Q: What does DFT (LDA) give for MgO:Be (rock salt, 4 Be_Mg in 16 f.u.) (one quasi-random cell, (001) film clamped to the lattice of NbN, space group P1, pseudocubic axes a ≤ b, single domain at 0 K and fixed strain) (remark: not checked against measurements; the rock-salt cell is far from its ideal form; the film keeps a shear from its dopants' order; r2SCAN+rVV10 missed a lab check of how strain shifts anatase's soft mode; r2SCAN+rVV10 misses the rise in permittivity seen in real (Be,Mg)O films)?
A: The induced polarization along the film normal at E = 1 MV/cm (softer bias polarity) is 0.61 μC/cm2 and the energy density ∫E dP on charging to 1 MV/cm in the softer of the two out-of-plane directions is 0.31 J/cm³.

Q: What does DFT-PBEsol give for perovskite SrTiO3 with 4 Ba for Sr in 8 formula units (one quasi-random cell, (110) film clamped to the lattice of SrRuO3, space group Cc, pseudocubic axes a ≤ b, single domain at 0 K and fixed strain) (remark: the same calculation in r2SCAN+rVV10 missed its lab check; functionals give different space groups; for one orientation of the dopants; seems to include a switch that may be irreversible; the cell is polar, so this may be a frozen ferroelectric's response; r2SCAN+rVV10 missed a lab check of how strain shifts anatase's soft mode; omits the quantum motion that keeps real SrTiO3 non-polar)?
A: The induced polarization along the film normal at E = 1 MV/cm (softer bias polarity) is 59.00 μC/cm2 and the energy density ∫E dP on charging to 1 MV/cm in the softer of the two out-of-plane directions is 2.28 J/cm³.